Pb2ZnSn3S6 [C2/m] was studied in SevenNet-l3i5 (machine-learned potential), where its B0 equals 23 GPa.
Nb2WB6 [R-3m] was studied in HSE06 hybrid DFT, where its B0 equals 313 GPa.
Within DFT (PBEsol), Mo4MgGeC2 [P-6m2] is found to have a B0 of 176 GPa.
Within PET-OMat-S+D3(BJ) (machine-learned potential), YGaTe3 [Cmc21] is found to have a B0 of 26 GPa.
ordered PtTeS0.25Se0.75 [Cm] was studied in rVV10, where its B0 equals 53 GPa.
Within PET-OMat-S (machine-learned potential), Ta8MnMo [P-1] is found to have a B0 of 195 GPa.
Be2CuAlS4 [I-42m] was studied in DFT (PBEsol), where its B0 equals 94 GPa.
Ga4NAs2Sb [I-42m] was studied in PET-OMat-S (machine-learned potential), where its B0 equals 71 GPa.